compound & symmetry & method & remark & result \\
\hline
rhombohedral Rb3LaCl6 & R-3 & r²SCAN+rVV10 & - & density of states effective mass for electrons 35 m₀; effective DOS N_c (T = 300 K) 5.3e+21 cm^-3; energy offset of the second conduction band from the first 0.07 eV; hole mass 14 m₀; m*_DOS,h 17 m₀; effective density of states in the valence band at 300 K 1.7e+21 cm^-3 \\
monoclinic U2Np3NbN6 & C2/m & DFT (r2SCAN) & - & magnetic moment per atom 0.7 μ_B/atom \\
tetragonal MnFe3Ir12 & P4/mmm & DFT (r2SCAN) & - & Bader volume averaged over Mn sites 8.9 Å³; Bader volume averaged over Fe sites 9.0 Å³; Bader volume averaged over Ir sites 15.4 Å³ \\
trigonal RhIr2Si2 & P-3m1 & DFT (r2SCAN) & - & interband contribution to ε_2 at 0.5 eV 25; interband contribution to ε_2 at 0.75 eV 21; interband contribution to ε_2 at 1 eV 16; interband contribution to ε_2 at 1.25 eV 14; interband contribution to ε_2 at 1.5 eV 14; interband contribution to ε_2 at 2 eV 17 \\
orthorhombic Ca2ZnP & Amm2 & DFT (r2SCAN) & - & average interband contribution to Im(ε) in the 800–2500 nm range 3.0 \\
tetragonal Ru2ZnSi2 & P4/mbm & DFT (r2SCAN) & - & ħω_p 4.79 eV; rms band velocity at the Fermi level 5.81 ×10⁵ m/s; ρ_0λ product 13.2 ×10⁻¹⁶ Ω m²; lowest plasma frequency ω_p 4.78 eV; maximum plasma energy ħω_p 4.82 eV; product of bulk resistivity and mean free path (ρ_0λ) along the optimal axis 12.7 ×10⁻¹⁶ Ω m² \\
orthorhombic CaAg2GeSe4 & I222 & r²SCAN+rVV10 & - & incompressibility 41 GPa \\
orthorhombic Cs2CdTe2 & Ibam & r²SCAN+rVV10 & - & density of states effective mass for electrons 0.27 m₀; effective DOS N_c (T = 300 K) 3.5e+18 cm^-3; energy offset of the second conduction band from the first 0.46 eV; hole mass 2.0 m₀; m*_DOS,h 5.3 m₀; effective density of states in the valence band at 300 K 3e+20 cm^-3 \\
BaMgAl2Sn & Imm2 & DFT (r2SCAN) & - & Bader volume averaged over Ba sites 28.4 Å³; Bader volume averaged over Mg sites 8.3 Å³; Bader volume averaged over Al sites 26.6 Å³; Bader volume averaged over Sn sites 42.8 Å³ \\
YSbO3 & R3m & DFT (r2SCAN) & - & density of states effective mass for electrons 1.4 m₀; effective DOS N_c (T = 300 K) 4.3e+19 cm^-3; energy offset of the second conduction band from the first 1.64 eV; hole mass 2.9 m₀; m*_DOS,h 10 m₀; effective density of states in the valence band at 300 K 8.4e+20 cm^-3 \\
tetragonal Nb3Mo2Rh & P4/mmm & DFT (r2SCAN) & - & ħω_p 4.31 eV; rms band velocity at the Fermi level 4.62 ×10⁵ m/s; ρ_0λ product 13.9 ×10⁻¹⁶ Ω m²; lowest plasma frequency ω_p 3.76 eV; maximum plasma energy ħω_p 4.56 eV; product of bulk resistivity and mean free path (ρ_0λ) along the optimal axis 12.4 ×10⁻¹⁶ Ω m² \\
tetragonal Ti2PdAl & P4/mmm & DFT (r2SCAN) & metallic, and in good metals electrons carry most of the heat & B/G 2.88; longitudinal speed of sound 5.79 km/s; shear wave velocity 2.82 km/s; mean sound velocity v_m 3.17 km/s; θ_D 377 K; minimum lattice thermal conductivity 1.0 W m-1 K-1 \\
CsAgCaCl4 & P21/m & r²SCAN with spin–orbit coupling & - & hole-band spin splitting 0.00 meV; α (VB spin splitting) 0.00 eV Å; spin splitting of the conduction band 0.00 meV; linear spin-splitting coefficient of the conduction band 0.00 eV Å \\
cubic Sc6Ru7Ga16 & Fm-3m & DFT (r2SCAN) & - & mean Bader charge on scandium atoms 1.51 e; mean Bader charge on ruthenium atoms -1.17 e; mean Bader charge on gallium atoms -0.05 e \\
RbAuS3 & C2/c & r²SCAN+rVV10 & - & density of states effective mass for electrons 0.78 m₀; effective DOS N_c (T = 300 K) 1.7e+19 cm^-3; energy offset of the second conduction band from the first 0.44 eV; hole mass 1.8 m₀; m*_DOS,h 3.9 m₀; effective density of states in the valence band at 300 K 1.9e+20 cm^-3 \\
C8H4FNO2 & P21/c & r²SCAN+rVV10 shifted to the HSE06 gap & - & long-wavelength refractive index 1.86; clamped-ion dielectric permittivity ε(∞) 3.45; refractive index at 589 nm 1.97; birefringence Δn at long wavelengths 0.572; birefringence at a wavelength of 589 nm 0.685; V-number 6.7 \\
NaP15 & P-1 & hybrid DFT (HSE06) & - & calculated E_g (direct) 2.18 eV; calculated band gap including spin-orbit coupling 2.04 eV \\
orthorhombic Sr2Mg3In4 & Cmce & DFT (r2SCAN) & - & Sr-4d N(E_F) per eV per Sr atom 0.69; In-5s N(E_F) per eV per In atom 0.088; In-5p N(E_F) per eV per In atom 0.57 \\
Sr4HgTl3 & I4/mmm & DFT (r2SCAN) & - & Sr-4d N(E_F) per eV per Sr atom 0.42; Hg-5d N(E_F) per eV per Hg atom 0.018; Tl-6s N(E_F) per eV per Tl atom 0.045; Tl-6p N(E_F) per eV per Tl atom 0.79 \\
monoclinic Sr2Ag2Zn3 & C2/m & DFT (r2SCAN) & - & nearest-neighbour Zn–Zn distance 2.45 Å; NN Ag–Zn separation 2.68 Å; NN Sr–Ag separation 3.26 Å \\
monoclinic Cs2HfMo3O12 & C2/c & DFT (r2SCAN) & - & E_hull 0.0 meV atom⁻¹; E_coh 5.75 eV per atom; crystallographic density D_x 4.34 g/cm3; formation energy with SOC -2.491 eV per atom \\
NbMo5 & Cmmm & DFT (r2SCAN) & - & width of the hyperbolic region 0.00 eV; average interband contribution to Im(ε) in the 800–2500 nm range 28 \\
monoclinic Ag5SiTe6 & C2/m & r²SCAN+rVV10 & - & interband contribution to ε_2 at 0.5 eV 98; interband contribution to ε_2 at 0.75 eV 64; interband contribution to ε_2 at 1 eV 32; interband contribution to ε_2 at 1.25 eV 17; interband contribution to ε_2 at 1.5 eV 11; interband contribution to ε_2 at 2 eV 8.1 \\
tetragonal Rh5AgGa4 & P4/mmm & DFT (r2SCAN) & - & L* value 76; CIE a* 0.00; CIE b* 0.00; CIELAB chroma C* 0.00 \\
SrCe2Se2F4 & I4/mmm & DFT (r2SCAN) & - & number of electrons in occupied 5d states per Ce atom 1.3; barycentre of the filled part of the Ce 5d band referenced to the valence band edge E_v -3.74 eV; number of electrons in occupied 4f states per Ce atom 1.2; barycentre of the filled part of the Ce 4f band referenced to the valence band edge E_v -0.33 eV; number of electrons in occupied 4p states per Se atom 4.6; barycentre of the filled part of the Se 4p band referenced to the valence band edge E_v -2.52 eV \\
NiCo5O12 & P-1 & r²SCAN+U+rVV10 shifted to the HSE06 gap & - & calculated absorption onset energy minus bandgap 0.30 eV; optical absorption edge at 10 μm⁻¹ (direct transitions only) 2.73 eV; direct contribution to the absorption coefficient at 589 nm 0.00 per μm; η_max of an ideal 0.5 μm thick solar cell (direct transitions only) 12.4 % \\
Sr2CdAsP & Cmc21 & r²SCAN+rVV10 & - & density of states effective mass for electrons 0.17 m₀; effective DOS N_c (T = 300 K) 1.8e+18 cm^-3; energy offset of the second conduction band from the first 0.71 eV; hole mass 0.49 m₀; m*_DOS,h 0.63 m₀; effective density of states in the valence band at 300 K 1.2e+19 cm^-3 \\
tetragonal ZrCo3Al2 & P4/mmm & DFT (r2SCAN) & - & magnitude of C_Q(Al) 1.90 MHz; highest NQR transition frequency for Al 0.565 MHz \\
cubic Rh2CdIn & Fm-3m & DFT (r2SCAN) & - & interband contribution to ε_2 at 0.5 eV 14; interband contribution to ε_2 at 0.75 eV 17; interband contribution to ε_2 at 1 eV 19; interband contribution to ε_2 at 1.25 eV 22; interband contribution to ε_2 at 1.5 eV 21; interband contribution to ε_2 at 2 eV 19 \\
AuInGa & F-43m & DFT (r2SCAN) & - & real part ε_1 of the complex permittivity for 633 nm light -0.12; imaginary part of the relative permittivity at 633 nm 31 \\
tetragonal La2AgAu3Si4 & P-4m2 & DFT (r2SCAN) & - & interband contribution to ε_2 at 3 eV 14; interband contribution to ε_2 at 5 eV 6.7 \\
rhombohedral CdInPS & R3m & r²SCAN+rVV10 & - & elastic constant C11 107 GPa; elastic constant C12 48.8 GPa; elastic constant C13 43.0 GPa; elastic constant C33 114 GPa; elastic constant C44 21.1 GPa; elastic constant C14 -9.5 GPa \\